ZnNa₂H₂Te [Imm2] / r2SCAN+rVV10 / E_f -0.49 eV atom⁻¹
NbHfB₄ [Cmcm] / DFT (r2SCAN) / E_f -0.92 eV atom⁻¹
BeSr₂Sb₂ [P4₂/mcm] / r2SCANh / E_f -0.91 eV atom⁻¹
TlCa3InTe4 [P-3m1] / DFT (r2SCAN) / E_f -1.37 eV atom⁻¹
BeGe [P213] / DFT (r2SCAN) / E_f 0.62 eV atom⁻¹
cubic Hf3N4 [I-43d] / DFT-PBEsol / E_f -1.71 eV atom⁻¹
Ag₄Pt₅B [Cm] / DFT (r2SCAN) / E_f -0.11 eV atom⁻¹
AlCo₄FeMnSi [P4/mmm] / DFT (r2SCAN) / E_f -0.43 eV atom⁻¹
HfInNiTe₂ [Pmna] / DFT (r2SCAN) / E_f -0.49 eV atom⁻¹
PdLa₂ [C2/m] / BEEF-vdW / E_f -0.53 eV atom⁻¹
Mn₂LiRbAs₂ [P4/nmm] / DFT (r2SCAN) / E_f -0.68 eV atom⁻¹
Ba8Zr3Ta4O24 [R-3m] / DFT (r2SCAN) / E_f -3.40 eV atom⁻¹
Cs₇GeAs₇S₁₅ [P1] / r2SCAN+rVV10 / E_f -0.77 eV atom⁻¹
Al₆Zr₇Mg [P-6m2] / DFT (r2SCAN) / E_f -0.44 eV atom⁻¹
VCr₂MnCa₂O₈ [Pc] / r2SCAN+U / E_f -2.66 eV atom⁻¹
HgMg₂Se₃ [Cc] / r2SCAN+rVV10 / E_f -1.03 eV atom⁻¹
RhPO₄ [Cmcm] / DFT (r2SCAN) / E_f -1.71 eV atom⁻¹
Cu₄Ni₃CoV₄ [P-1] / DFT (r2SCAN) / E_f -0.07 eV atom⁻¹
Zn₃Pd₄Si [Im-3m] / DFT (r2SCAN) / E_f -0.53 eV atom⁻¹
Ag₃LiTe₂ [P2₁/c] / DFT (r2SCAN) / E_f -0.32 eV atom⁻¹
TiHfCa₂O₆ [P2₁/c] / DFT (r2SCAN) / E_f -3.54 eV atom⁻¹
OsPTe [P2₁/c] / DFT (r2SCAN) / E_f -0.43 eV atom⁻¹
ZnAg₂O₂ [P4₁2₁2] / hybrid DFT (HSE06) / E_f -0.61 eV atom⁻¹
Ga₂RhZr₆ [P-62m] / DFT (r2SCAN) / E_f -0.54 eV atom⁻¹